Computed values

According to r2SCAN meta-GGA, Ga8O5(BO4)(BO3)3 (No. 8) has a stiffness matrix element C44 of 75.8 GPa, a stiffness matrix element C55 of 75.8 GPa, a stiffness matrix element C66 of 77.0 GPa, a stiffness matrix element C15 of 0.4 GPa, a stiffness matrix element C25 of 4.1 GPa and a stiffness matrix element C35 of -0.1 GPa.
According to r2SCAN meta-GGA, BaGeN2 (No. 64) has a stiffness matrix element C11 of 221 GPa, a stiffness matrix element C12 of 46.1 GPa, a stiffness matrix element C13 of 51.8 GPa, a stiffness matrix element C22 of 125 GPa, a stiffness matrix element C23 of 72.0 GPa and a stiffness matrix element C33 of 204 GPa.